K3SmNb2O8 [P-3m1] / r2SCAN / d_NN(Nb–O) 1.79 Å / d_NN(Sm–O) 2.32 Å / d_NN(K–O) 2.48 Å
K2ZnSn2Se6 (potassium zinc tin selenide) [No. 130] / r2SCAN+rVV10 / d_NN(Sn–Se) 2.51 Å / d_NN(Zn–Se) 2.51 Å / d_NN(K–Se) 3.34 Å
La4AgAl3 intermetallic [No. 123] / r2SCAN / d_NN(La–Al) 3.25 Å / d_NN(La–Ag) 3.34 Å
CaNi2Ga [P63/mmc] / r2SCAN / d_NN(Ni–Ga) 2.39 Å / d_NN(Ca–Ni) 2.77 Å
Sr5OSe4 [No. 79] / r2SCAN+rVV10 / d_NN(Sr–O) 2.43 Å / d_NN(Sr–Se) 3.01 Å
CeIr2Zn20 intermetallic [No. 227] / r2SCAN / d_NN(Ir–Zn) 2.51 Å / shortest Zn–Zn distance 2.61 Å / d_NN(Ce–Zn) 3.06 Å
CaPt2Al4 [Pnma] / r2SCAN / d_NN(Pt–Al) 2.53 Å / d_NN(Ca–Al) 3.01 Å
Pd2SbTe [No. 187] / r2SCAN / d_NN(Pd–Sb) 2.77 Å / d_NN(Pd–Te) 2.81 Å
CrFe2 [I4/mmm] / r2SCAN / d_NN(Cr–Fe) 2.48 Å / shortest Fe–Fe distance 2.48 Å
Ba3TiAs4 (barium titanium arsenide) [No. 62] / r2SCAN+rVV10 / d_NN(Ti–As) 2.38 Å / shortest As–As distance 2.48 Å / d_NN(Ba–As) 3.19 Å
Hg3GeTe2F6 [No. 12] / r2SCAN+rVV10 / d_NN(Ge–F) 1.81 Å / d_NN(Hg–Te) 2.65 Å
LaScSb (lanthanum scandium antimonide) [No. 129] / r2SCAN+rVV10 / d_NN(Sc–Sb) 3.04 Å / d_NN(La–Sb) 3.29 Å
InSn4Bi intermetallic [No. 12] / r2SCAN / shortest Sn–Sn distance 3.13 Å / d_NN(In–Sn) 3.18 Å / d_NN(Sn–Bi) 3.31 Å
BaS3O9 [No. 4] / r2SCAN / d_NN(S–O) 1.44 Å / d_NN(Ba–O) 2.68 Å
TiIn3 intermetallic [No. 139] / r2SCAN / shortest In–In distance 2.96 Å / d_NN(Ti–In) 2.96 Å
CsC6 (cesium carbide) [No. 194] / r2SCAN / shortest C–C distance 1.43 Å / d_NN(Cs–C) 3.29 Å
NiAuS2 (nickel gold sulfide) [No. 166] / r2SCAN / d_NN(Au–S) 2.30 Å / d_NN(Ni–S) 2.30 Å
AcCuS2 (actinium copper sulfide) [No. 14] / r2SCAN / d_NN(Cu–S) 2.26 Å / d_NN(Ac–S) 3.01 Å
YRh2GeSi [No. 107] / r2SCAN / d_NN(Rh–Si) 2.36 Å / d_NN(Rh–Ge) 2.47 Å / d_NN(Y–Ge) 3.12 Å
PdAu6Zn8 intermetallic [No. 148] / r2SCAN / d_NN(Au–Zn) 2.55 Å / d_NN(Pd–Au) 2.81 Å
Ca7Bi3N2 (calcium bismuth nitride) [No. 65] / r2SCAN+rVV10 / d_NN(Ca–N) 2.40 Å / d_NN(Ca–Bi) 3.33 Å
CeCm3N4 [No. 65] / r2SCAN / d_NN(Ce–N) 2.51 Å / shortest Cm–N bond length 2.52 Å
TlMgF3 fluoroperovskite / r2SCAN / d_NN(Mg–F) 2.04 Å / d_NN(Tl–F) 2.89 Å
Tl2MgCr3F12 (thallium magnesium chromium fluoride) [No. 166] / r2SCAN+U / d_NN(Cr–F) 1.92 Å / d_NN(Mg–F) 1.97 Å / d_NN(Tl–F) 2.87 Å
CuRhO3 (copper rhodium oxide) [No. 65] / r2SCAN / d_NN(Cu–O) 1.82 Å / d_NN(Rh–O) 1.97 Å
ScFe2CoC (scandium iron cobalt carbide) [No. 123] / r2SCAN / d_NN(Co–C) 1.93 Å / d_NN(Fe–C) 1.95 Å / d_NN(Sc–Fe) 2.75 Å
YRh6Si4 (yttrium rhodium silicide) [No. 187] / r2SCAN / d_NN(Rh–Si) 2.41 Å / d_NN(Y–Rh) 3.05 Å
Rb2LiRuF6 [Fm-3m] / r2SCAN / d_NN(Ru–F) 2.01 Å / d_NN(Li–F) 2.11 Å / d_NN(Rb–F) 2.91 Å
RhIrIn2 intermetallic [No. 47] / r2SCAN / d_NN(Rh–In) 2.78 Å / d_NN(Ir–In) 2.80 Å
Tl3Ce2PaS6 (thallium cerium protactinium sulfide) [No. 12] / r2SCAN+rVV10 / d_NN(Pa–S) 2.77 Å / d_NN(Ce–S) 2.87 Å / d_NN(Tl–S) 3.22 Å
Mg3AgZn2 intermetallic [No. 123] / r2SCAN / d_NN(Mg–Zn) 2.82 Å / d_NN(Mg–Ag) 2.85 Å
La3Pt2Zn2Ge4 [Immm] / r2SCAN / d_NN(Pt–Ge) 2.48 Å / d_NN(Zn–Ge) 2.58 Å / d_NN(La–Ge) 3.24 Å / d_NN(La–Pt) 3.24 Å